Computed values

Ta$_{2}$RuCoSi$_{2}$(11$\bar{2}$0) surface (R$\bar{3}$m), 5.9-Å-thick slab | r²SCAN | mean distance to the closest neighbouring atom: 2.416 Å | film thickness measured between the outermost atomic centers: 3.913 Å | minimum interatomic distance: 2.367 Å
RhPt$_{2}$Ge$_{4}$ (C2/m) | r²SCAN | cell length a: 12.22 Å | lattice parameter b: 3.428 Å | cell parameter along the c axis: 6.260 Å | density: 11.04 g/cm³ | mean distance to the closest neighbouring atom: 2.502 Å | conventional-cell β: 116.0 degrees
Hf$_{5}$In$_{3}$(110) surface (P4/mmm), 10.9-Å-thick slab | MACE-MPA-0 (machine-learned potential) | surface energy σ: 1.44 J/m²
MgPdF$_{6}$ (R$\bar{3}$), Ca atom occupying a Mg lattice site (CaMg), site fraction 1/4 | r2SCAN+rVV10 | theoretical largest gap near E$_{F}$: 2.404 eV | theoretical energy of the lowest unoccupied state relative to the highest occupied state: 2.404 eV